Q: What does PBEsol on HSE06 geometries give for an yttrium–magnesium defect pair (Y_Al–Mg_Al) in corundum (aluminum oxide) (charge +2, spin 3/2, about C1 symmetry, nucleus: Al with 6 O at 1.83 to 2.00 Å, 1.89 Å from the atom with the most spin) (remark: the isotropic part lacks core polarization)?
A: The ²⁷Al Fermi contact coupling A_iso is -6.01 MHz and the axial part b of the aluminum-27 hyperfine interaction (A∥ = A_iso + 2b) is 0.21 MHz.

Task: estimate the r2SCAN on HSE06 geometries result for potassium incorporated on the aluminum sublattice in w-aluminum nitride (charge +1, spin 3/2, about C3v symmetry, nucleus: Al with 4 N at 1.88 to 1.90 Å, 3.25 Å from the atom with the most spin, mean of 3 alike) (remark: a state with opposed spins is lower; the ground state is unsure; the isotropic part lacks core polarization).
Answer: ²⁷Al Fermi contact coupling A_iso 0.40 MHz and axial part b of the aluminum-27 hyperfine interaction (A∥ = A_iso + 2b) 0.27 MHz